Mg2AuGa [P4/mmm] / r²SCAN / cell volume per atom: 18 Å³/atom
potassium nickel hydride (K₂NiH₆) [Fm-3m] / r²SCAN / cell volume per atom: 14 Å³/atom
ordered Cs₀.₂₅Na₀.₇₅Li₃GeO₄ [I4/m] / r²SCAN / cell volume per atom: 11 Å³/atom
rubidium sodium manganese hydride (RbNa₂MnH₆) [P2₁/c] / r²SCAN / cell volume per atom: 13 Å³/atom